DFT results

- rhombohedral V3Cr4 [R3m], (11-20) surface, 4.0 Å thick film: DFT-PBEsol electron work function 4.70 eV
- monoclinic Ag2ZnSiO4 [Pc], point defect Cl_{O} (site 1 of 4), 1/16 substitution: DFT-r2SCAN a 5.564 Å, b lattice parameter 5.531 Å, lattice parameter c 8.852 Å, average distance from the dopant site to its nearest neighbor 2.203 Å, volume change per atom 4.425 %